| Compound | Symmetry | Case | Theory | Density of electronic states g(E) within roughly 0.2 eV on either side of the Fermi level [states/eV per atom] | Mean Fermi speed [10⁵ m/s] | Maximum spin magnetic moment on a single atom [μ_B] |
|---|---|---|---|---|---|---|
| CdRhNiHg | F-43m | on the lattice of CdRhNiIn | rMS-RPBEl | 0.369 | 5.088 | 0.000 |